First-principles data

compound & system & method & remark & initial-state component of the Cl 2p3/2 binding-energy shift with respect to Cl bonded to one other Cl in the free Cl$_{2}$ molecule [eV] \\
\hline
bare GaN(10-10) & Cl atom (bonded to Cl) of intact adsorbed Cl2, coverage 1.01 per nm² & r2SCAN ΔSCF on r2SCAN+rVV10 geometries & not checked against measurements; at best metastable, as a reacted form is lower & -2.22 \\